{"formula": "the product complex of the gas-phase ligand exchange Ir(acac)(cod) + TiCl4 → Ir(cod)Cl + Ti(acac)Cl3", "case": "singlet; acac: acetylacetonate, cod: 1,5-cyclooctadiene", "xc": "ωB97X-D3(BJ)", "Ir-O bond length (bond that breaks during the reaction) [Å]": 3.14, "MBO(Ir–O) for the bond broken during the reaction": 0.00, "Ti-Cl bond length (bond that breaks during the reaction) [Å]": 2.52, "MBO(Ti–Cl) for the bond broken during the reaction": 0.60, "d(Ir–Cl) for the bond formed by the reaction [Å]": 2.39, "Mayer bond order (MBO) of the Ir–Cl bond created during the reaction": 0.47}
{"formula": "amorphous multicomponent oxide with In, Ga and Zn cations in a mole ratio of 1:1:2", "case": "Ga atom (neighbours O at 1.82, 1.85 and 1.87 Å; H at 1.65 Å; nearest metal Ga at 3.00 Å; 1.65 Å from the defect) at an O vacancy holding two H (charge +2; as one H on metal and a hydroxyl; the missing O was bonded to 1 Ga and 2 Zn; nearest metals Ga at 1.9 Å, Zn at 2.0 Å, Zn at 2.5 Å, Ga at 3.3 Å and Zn at 3.4 Å)", "xc": "r²SCAN ΔSCF", "remark": "not checked against measurements; a learned potential made the glass; without the cell's charged background, about 0.2 eV higher per unit of positive charge", "XPS chemical shift ΔE_b of the Ga 2p level relative to its mean in the defect-free film [eV]": 0.31}
{"formula": "aqueous cleavage of the Si-H bond of SiH(NH2)2-H (a cluster model of hydrogen-rich nitride or polysilazane) by water", "case": "3 additional explicit water molecules, pure water, associative mechanism", "xc": "ωB97M-V/SMD//B3LYP-D4", "remark": "this method missed its lab check; in ωB97M-V/SMD it lies below a neighboring minimum, so is no barrier from that side", "ΔG(TS2, 2 H transfers) vs. separated reactants at 25 °C [kJ mol⁻¹]": 50.7}
{"formula": "tetragonal strontium titanate", "sg": "I4/mcm", "case": "Ag dopant on a Ti site, charge 0, spin 1/2, about C1 symmetry, nucleus: Ti with 6 O at 1.87 to 2.05 Å, 3.96 Å from the atom with the most spin, mean of 2 alike", "xc": "PBEsol on HSE06 geometries", "remark": "hardly checked against measurements for such a metal; this charge is never the stable one; some of the distortion may be the host's own", "A_iso(⁴⁷Ti) [MHz]": -10.3, "dipolar hyperfine constant T for ⁴⁷Ti (A∥ = a_iso + 2T) [MHz]": -2.64}
{"formula": "amorphous oxide of Ga and Zn in the atomic ratio 5:1", "case": "O atom (bonded to 2 Ga and 1 Zn at 1.83 to 1.94 Å), melt-quench model no. 3, without defects", "xc": "r²SCAN with semicore states", "remark": "such values missed their lab check; a learned potential made the glass", "¹⁷O quadrupolar coupling constant C_Q [MHz]": 5.65}
{"formula": "fluorinated α-Al2O3(0001) with 10.2×10¹⁴ F/cm²", "case": "reaction Al(en)* + 3 F* → Al vacancy + AlF3(en)(g) (en = ethylenediamine) at a top Al atom (originally bonded to 3 F and 3 O), reconstructed surface, 1.37 nm² cell", "xc": "rev-vdW-DF2//r²SCAN+rVV10", "remark": "not checked against measurements; a state may be metastable; the surface has many rebuilt forms, and lower ones may exist", "energy to desorb the etch product [eV]": 5.24}
{"formula": "gas-phase dissociative electron attachment e⁻ + La(vinyl)3 → La(vinyl)2 + C2H3⁻", "xc": "PBE0-D3(BJ)//ωB97X-D3(BJ)", "remark": "not checked against measurements", "0 K thermochemical limit for the reaction [eV]": 2.67}
{"formula": "[Al(C6H4O2)3]³⁻(aq)", "case": "octahedral, singlet, ligand bound by 6 phenolic O; ligand, in any protonation state: catecholate", "xc": "ωB97M-V/SMD//B3LYP-D4 with no outer waters", "Al IAO atomic charge [e]": 1.34, "mean intrinsic atomic orbital charge per catecholate ligand [e]": -1.45}
{"formula": "cubic Y2O3", "sg": "Ia-3", "case": "Fe on Y's site, charge 0, spin 5/2, on the Y site with 6 O at a mean 2.28 Å, about S6 symmetry, nucleus: Fe with 6 O at 2.12 to 2.13 Å, part of the defect and with the most spin", "xc": "DD-PBE0 on HSE06 geometries", "remark": "transition-metal guests' couplings missed their lab check; the orbital term is left out, and may be large", "⁵⁷Fe Fermi contact coupling [MHz]": -21.4, "⁵⁷Fe dipolar hyperfine parameter A_dip (A∥ = A_iso + 2A_dip) [MHz]": -0.05}
{"formula": "reaction Ir(CH2CHCH2)(CO)3(g) + 1/2 O3(g) → Ir(s) + CH2CCH2(g) + 3 CO(g) + 1/2 O2(g) + 1/2 H2O(g)", "xc": "rev-vdW-DF2", "remark": "this method missed its lab check, putting depositions too far uphill", "ΔE_elec of reaction [eV]": 1.39, "Gibbs reaction energy at 200 °C, all gases at 1 bar each [eV]": -1.27, "Gibbs reaction energy at 300 °C, all gases at 1 bar each [eV]": -1.77, "Gibbs reaction energy at 400 °C, all gases at 1 bar each [eV]": -2.27}
{"formula": "cubic Pt (platinum)", "sg": "Fm-3m", "case": "A-type step on the (111) surface, no reconstruction, monolayer-high, from the (223) vicinal surface with 11.2 Å wide terraces", "xc": "RPBE on rescaled PBEsol geometries", "remark": "such dipoles came out smaller than the few measured ones", "step dipole per period along the edge (positive values lower the work function) [D]": 0.084}
{"formula": "Mo(110) with half a monolayer of O adsorbed at three-fold hollows in a (2×1) pattern", "case": "F atom (bonded to 2 Mo of the surface) of reacted ClF3 (split into Cl (on Mo) and 3 × F (on Mo)), surface coverage 0.89 nm⁻²", "xc": "r²SCAN ΔSCF on r²SCAN+rVV10 geometries", "remark": "not checked against measurements; other products may be lower", "ΔE_B(F 1s) + Φ(adsorbate-free surface), relative to the average over 3 F bonded to Cl in gaseous ClF3 [eV]": -3.95, "initial-state part of the F 1s shift (relative to F bonded to Cl in gaseous ClF3, a mean over 3 such atoms, after adding the adsorbate-free surface's work function) [eV]": -0.89, "final-state (screening) part of the F 1s shift (relative to F bonded to Cl in gaseous ClF3, a mean over 3 such atoms, after adding the adsorbate-free surface's work function) [eV]": -3.06}